| compound | space group | system | theory | remark | highest optical phonon frequency at Γ [cm-1] |
|---|---|---|---|---|---|
| hexagonal ZrAgAl | P-6m2 | +1.5% strain along [0001], no Poisson relaxation | SOGGA | without LO-TO splitting | 316 |
| tetragonal SnSi5 | I-4m2 | - | DFT (r2SCAN) | without LO-TO splitting | 483 |
| cubic Mn3AuN | Pm-3m | - | MACE-MPA-0 (machine-learned potential) | not the ground state; without LO-TO splitting | 553 |
| Ta3Mo2Co | P4/mmm | - | hybrid DFT (HSE06) | without LO-TO splitting | 261 |